| compound | space group | case | functional | result |
|---|---|---|---|---|
| monoclinic Nb1 Ta4 W1 | #12 | (010) plane strained biaxially by +1.6%, remaining dimensions unchanged | r2SCAN | mean nearest-neighbour distance 2.824 Å; minimum first-shell coordination distance d_min of Nb 2.861 Å; maximum distance from Nb to its first-shell neighbors 2.871 Å |
| rhombohedral Hf2 Ni1 Sn3 | #166 | lattice fixed to that of Hf₂NiAl₃ | r2SCAN | mean nearest-neighbour distance 2.689 Å; average distance from the Sn site to its 6 nearest neighbors 2.586 Å |
| Ga2AlNP2 | Imm2 | -3% biaxial strain in the (001) plane, other dimensions held | r2SCAN | mean nearest-neighbour distance 2.118 Å; minimum first-shell coordination distance d_min of N 1.949 Å; maximum distance from N to its first-shell neighbors 2.049 Å |
| tetragonal Bi1 O4 Sb1 | #88 | lattice fixed to that of BiVO₄ | HSE06 | mean nearest-neighbour distance 1.946 Å; average distance from the Sb site to its 4 nearest neighbors 1.869 Å |